{"compound": "amorphous SiO2 with a surface OH concentration of 4.1 per nm²", "system": "reaction OH* + EtSH → SEt* + H2O (surface group's replacement), surface cell area 1.45 nm²", "method": "HSE06-D3(BJ)//r²SCAN+rVV10", "remark": "not checked against measurements; one patch of a glass that a learned potential made", "activation energy from the adsorbed state [eV]": 1.96, "transition-state energy relative to the separated reactants [eV]": 1.10, "reverse barrier height with respect to the products in their adsorbed state [eV]": 0.92}